First-principles data

[DFT (PBEsol)] tetragonal Ca₃HfGeO₇ (space group I4mm): mean electron mass = 0.53 electron masses